Calculated properties

1. InAl3As4 (P-43m), Bi on In's site, an ordered alloy, with the pure elements as reservoirs: rev-vdW-DF2 with HSE06 band edges (remark: not checked against measurements) formation energy (E_F = E_g/2) 1.82 eV, thermodynamically stable charge state at E_F = E_VBM + E_g/2 0.00 e
2. ferroelectric lithium niobate, Ni replacing Nb, each chemical potential set to the energy per atom of the pure element: HSE06 (remark: a hybrid suits this metal reservoir poorly; not checked against measurements) formation energy (E_F = E_g/2) 7.83 eV, thermodynamically stable charge state at E_F = E_VBM + E_g/2 -3 e, defect formation energy at the valence band maximum (q = +2) 7.04 eV, defect formation energy at the valence band maximum (q = +1) 8.43 eV, defect formation energy at the valence band maximum (q = -3) 15.53 eV